Simulation summary

Compound & Symmetry & System & Theory & Remark & Result \\
\hline
isolated Ag atom adsorbed at the B-type ledge of Au(111) (triangular microfacet geometry) & - & - & transition-state theory on PBEsol with r2SCAN+rVV10's prefactor & the same calculation in r2SCAN+rVV10 missed its lab check on barriers; the prefactor is assumed, and may be tenfold off & per-path rate constant for interlayer exchange down the step at 25 °C 250000 s⁻¹; per-path rate constant for interlayer exchange down the step at 100 °C 5.6e+06 s⁻¹; per-path rate constant for interlayer exchange down the step at 250 °C 1.9e+08 s⁻¹; per-path rate constant for interlayer exchange down the step at 400 °C 1.4e+09 s⁻¹ \\
yttrium oxide (Y$_{2}$O$_{3}$) & Ia-3 & bixbyite (Ia-3), pulled along [100], other stress components allowed to relax & DFT (r2SCAN) & - & dilatation at 15% applied strain in tension 6.1 %; dilatation at 17.5% applied strain in tension 7.5 % \\
PH$_{2}$ adsorbed on the (110) facet of tetragonal-phase MoSi$_{2}$ terminated by molybdenum and silicon & - & - & RPBE//rev-vdW-DF2 & the same calculation in rev-vdW-DF2 missed its lab check & E$_{f}$ (vs. PH$_{3}$(g), H$_{2}$(g)) -0.68 eV \\
hydrogen-covered germanium (111) surface & - & reaction SnCl2(g) + H* → SnHCl2* (insertion in a surface bond) at a surface Ge atom, A = 1.25 nm² per surface cell & r2SCAN+rVV10 & not checked against measurements & activation barrier from the adsorbed state 1.31 eV; energy of the transition state above the separated reactants 0.76 eV; activation energy for the back reaction 1.44 eV; maximum uphill energy along the reaction pathway, from any state to any later one 1.31 eV \\
pristine MgO(100) & - & ordered monolayer of the alcohol C8H18O (R-OH → RO* + H*, R = octyl, H* on a surface anion), molecules packed at 4.55 per nm², 2 to a cell & r2SCAN+rVV10 on rev-vdW-DF2 geometries & this kind of calculation missed its lab check; such changes were mostly too negative; protons moved, so the layer isn't quite the equation's product & change in work function after coating, taken as the vacuum-level step with band bending neglected 0.10 eV \\
perovskite-phase BaTiO$_{3}$ with La occupying 1 of the Ba sites and Ga occupying 1 of the Ti sites in 8 formula units & - & single SQS, zero stress, space group R3m, pseudocubic axes a ≤ b ≤ c & r2SCAN+rVV10 & not checked against measurements; includes local shifts around the defects & mean Ti polar displacement ⟨u$_{a}$⟩ 0.073 Å; mean polar displacement Δ_Ti along b 0.073 Å; average Ti polar off-centering along c 0.073 Å \\
an extra Mo atom in amorphous SiO2 of low density & - & charge 0, mean over cells & DFT (r2SCAN) & not checked against measurements; the glass is a bond-switching model; an electronic state is unsure & energy barrier to migrate 10 Å from the most stable site 2.03 eV \\
clean AlN(10-10) surface & - & N atom (in C10H24N3W; bonded to C and W, and to Al of the surface) of reacted W(NtBu)2(NMe2)2 (split into C10H24N3W (on Al and N) and C2H6N (on Al)), surface coverage 0.59 nm⁻² & r2SCAN+rVV10 & other products may be lower & bonded N–C distance 1.48 Å; bonded N–W distance 1.87 Å; N–Al(surf) bond length 2.00 Å; height relative to the topmost heavy atom of the surface before adsorption 1.8 Å \\
2H-WS$_{2}$:Mn (P63/mmc, [Mn] = 7.7×10²⁰ cm⁻³, 4.17% of W sites) & - & bulk layered, fixed cell of the undoped crystal (r2SCAN+rVV10), periodic neutral dopants, C2v site, SOC excluded & TASK on r2SCAN+rVV10 geometries & not checked against measurements; another form is close in energy, and other methods may prefer it & net magnetic moment per dopant 1 μ_B; magnetisation projected onto the Mn atom 2.51 μ_B; magnetic moment on the atoms neighboring Mn -0.49 μ_B \\
zinc-blende SiGe & F-43m & Cr on Si's site, an ordered alloy, charge 0, spin 1, about Td symmetry, nucleus: Si with 4 Ge at 2.39 to 2.40 Å, 3.92 Å from the atom with the most spin, mean of 12 alike & r2SCAN on HSE06 geometries & may be spin-contaminated & net spin within the atom's Voronoi cell -0.011 electrons \\
ordered GeSe$_{0.75}$S$_{0.25}$ & P-1 & Sb incorporated on the Ge sublattice, ordered alloy, Wyckoff site 2i with 1 S and 2 Se neighbors at an average distance of 2.53 Å, chemical potentials of the pure elements & r2SCAN+rVV10 with HSE06 band edges & not checked against measurements & E$_{form}$ (E$_{F}$ at midgap) 0.47 eV; q minimizing the formation energy E$_{f}$(q) at E$_{F}$ = E$_{g}$/2 above the VBM 1 e \\
Pt & Fm-3m & close-packed ledge of type A, with a fourfold microfacet, on (111)-oriented surfaces, not reconstructed, height of one monolayer & DFT (PBEsol) & the same calculation in r2SCAN+rVV10 missed its lab check & step energy ratio β/β_B (per unit length, B = close-packed step with a triangular microfacet) 1.32; formation energy per unit step length extrapolated to the non-interacting step limit from terrace widths between 6.4 and 13.6 Å 130.7 meV/Å \\
bare CoSi2(111), ending in a Si-Co-Si trilayer & - & ordered monolayer of the carboxylic acid C5H10O2 (R-COOH → RCOO* + ½ H2, R = butyl), molecules packed at 4.1 per nm², 2 to a cell & r2SCAN+rVV10 on rev-vdW-DF2 geometries & not checked against measurements & monolayer formation energy per molecule from the uncoated substrate and the vapor (negative values favorable) -1.76 eV; work function of the bare surface 5.34 eV \\
a (110) superlattice of perovskite SrTiO3 and SrZrO3 & - & 1 and 3 cation planes in turn, stress-free, space group P21, pseudocubic axes a ≤ b & DFT (LDA) & not checked against measurements; omits the quantum motion that keeps real SrTiO3 non-polar & mean Ti polar displacement ⟨u$_{a}$⟩ 0.000 Å; mean polar displacement Δ_Ti along b 0.000 Å; average Ti polar off-centering along c 0.163 Å \\
Al(C2H5)2(dmap) adsorbed on Al-terminated Ni2Al3(10-11) & - & dmap: 1-dimethylamino-2-propoxide & rev-vdW-DF2 & this method missed its lab check & adsorption energy E$_{ads}$ (negative = bound) -1.96 eV; E$_{form}$ (ref. Al(s), CH$_{4}$(g), H$_{2}$O(g), NH$_{3}$(g), H$_{2}$(g)) 3.84 eV \\
reduced-density amorphous InGaZnO$_{4}$ (ρ = 5.53 g cm⁻³) & - & O atom (bonded to 2 In and 2 Ga; 2.74 Å from the defect) at an O vacancy with one H 3.2 Å away (charge -1; as H on metal; the missing O was bonded to 3 In and 1 Ga; the metals nearest to the vacant site are Zn at 1.4 Å, In at 1.8 Å, In at 2.3 Å, Ga at 3.0 Å and Ga at 3.5 Å) & DFT (r2SCAN) & not checked against measurements; a learned potential made the glass; metals trap two of the electrons, and in HSE06 such forms are almost never as stable as charge +1; includes a lasting rearrangement of the glass; without the cell's charged background, about 0.2 eV higher per unit of positive charge; with the core hole its sign may differ & initial-state O 1s binding energy relative to the average for oxygen in the defect-free film 0.57 eV; defect-induced initial-state shift in the O 1s binding energy of the same atom 0.21 eV \\